First-principles data

We ran r2SCAN on BaOsGa3 (space group Pm-3m, cubic) and found that its bare intraband plasma frequency ħω_p is 2.92 eV, its first (lowest) plasmon energy is 12.62 eV, its interband absorption onset energy is 0.43 eV, its solar absorptance of an opaque sample is 62 %, its light transmittance τv of a 10 nm layer is 35 % and its average interband ε₂ between 800 and 2500 nm is 7.1. We ran r2SCAN+rVV10 on Ba2BeP2 (space group Ibam, orthorhombic) and found that its average Bader volume per Ba atom is 28.4 Å3, its average Bader volume per Be atom is 2.8 Å3 and its average Bader volume per P atom is 36.3 Å3.